Q: What does rev-vdW-DF2 give for the band of the Si-O stretch of OH bonded to Si (mixed with the motion of the slab's own bonds; 2 modes per cell) at the reacting site after the step O-H* + BCl3 → O-BCl2* + HCl on α-cristobalite SiO2(101) with 4.9 single silanols per nm² (1.6 nm² cell) (remark: such values missed their lab check in r2SCAN+rVV10; the product may have lower forms)?
A: The intensity-weighted ⟨ν̃_harm⟩ is 944 1/cm.